Calculated properties

Calculations on a rhombohedral KHoS2 (0001)/cubic ZnSe (111)A junction, coincidence cell 2 with r2SCAN+rVV10 yield an interfacial work of separation of 0.344 J/m², a minimum interfacial distance of 3.20 Å and an interface dipole Δ of -1.74 eV.
With r2SCAN+rVV10, we obtain for Pmn21 AgCu2PS4(010) on Pnma Ca2Si(001) an interfacial work of separation of 1.48 J/m², a minimum interfacial distance of 2.18 Å and an interface dipole Δ of 2.09 eV.